Calculated properties

| compound | space group | system | theory | remark | result |
|---|---|---|---|---|---|
| tetragonal AgMg₂AlO₄ | I-42m | - | PBEsol | - | Debye temperature from elastic wave velocities 447.6 K |
| rhombohedral Ba₂AgSi | R3m | - | PBEsol | - | density of states within about 0.2 eV of the Fermi energy 0.681 states/eV per atom; mean carrier speed at the Fermi energy 2.640 10⁵ m/s; modulus of rigidity (Hill average) 7.64 GPa; Young's modulus (Voigt–Reuss–Hill average) 19.67 GPa; single-crystal elastic constant C11 49.79 GPa; single-crystal elastic constant C12 9.25 GPa |
| hexagonal NbNiCuAl | P-6m2 | - | HISS | - | volume 13.6 Å^3/atom |
| Ba2Sr3Pd | Immm | -0.8% biaxial strain in the (001) plane | HSE06 | - | calculated VBM–CBM gap 0.00 eV |
| monoclinic FeCo₃Cu₂ | P2/m | - | r2SCAN | - | density of states within about 0.2 eV of the Fermi energy 0.605 states/eV per atom; spin polarization around the Fermi energy -55.58 %; largest atomic spin magnetic moment 2.958 μB |
| orthorhombic TaNb₂Mn | Immm | - | r2SCAN | - | volume 16.1 Å^3/atom |
| ZnAu2Sn | Fm-3m | - | r2SCAN+rVV10 | - | volume 18.6 Å^3/atom |
| Fr2MoOI5 | I4mm | -3% uniaxial strain along [110] | PBEsol | not the ground state | volume 40.5 Å^3/atom |